Simulation summary

formula  functional  remark  result
Cl loss from Ta(NH3)Cl4* to give Ta(NH3)Cl3* and Cl* on the N-terminated (10-11) facet of epsilon-TaN  harmonic transition-state theory on r2SCAN+rVV10//rev-vdW-DF2  the same calculation in rev-vdW-DF2 missed its lab check on barriers; the saddle is mainly another motion than the bond's breaking  log10 of the forward rate constant in s⁻¹ at 200 °C 11.9; log10 of the forward rate constant in s⁻¹ at 300 °C 12.1; log10 of the forward rate constant in s⁻¹ at 400 °C 12.2; log₁₀(k_−1/s⁻¹), reverse step, per site with θ = 1 for each reacting adsorbate, T = 300 °C 1.0
gas-phase EI fragmentation Ru(O2CH)2 + e⁻ → [O2CH]⁺ (rearrangement ion) + Ru(O2CH) + 2e⁻  CCSD(T)//ωB97X-D3(BJ)  not checked against measurements  thermochemical threshold Eth(0 K) 12.14 eV